formula; functional; remark; result
non-crystalline Ge36Sb31Te33; r2SCAN+rVV10; "a learned potential made the glass; this method failed its lab check; its conductivities tend to be low"; κ_AF at 600 K 0.174 W/mK
non-crystalline Sb11Se82S7; r2SCAN+rVV10; "a learned potential made the glass; this method failed its lab check; its conductivities tend to be low"; "Allen–Feldman thermal conductivity κ_AF at 300 K 0.132 W/mK; thermal diffusivity (300 K) 0.101 mm²/s"
non-crystalline 64.6SiO2–22B2O3–13.4ZrO2 (mol%); r2SCAN+rVV10; "a learned potential made the glass; the cells have voids"; "harmonic phonon specific heat at 100 K 0.266 kJ/(kg K); harmonic phonon specific heat at 150 K 0.402 kJ/(kg K); harmonic phonon specific heat at 200 K 0.519 kJ/(kg K); harmonic phonon specific heat at 250 K 0.618 kJ/(kg K); harmonic phonon specific heat at 300 K 0.703 kJ/(kg K); harmonic phonon specific heat at 400 K 0.835 kJ/(kg K)"
amorphous Zr66Sc22Al6Nb6 oxide; r2SCAN+rVV10; a learned potential made the glass; "Cahill–Pohl κ_min at 300 K 1.1 W/mK; κ_min (Cahill-Pohl, high-T limit) 1.3 W/mK; speed of sound (longitudinal) 6.28 km/s; shear wave velocity 3.26 km/s"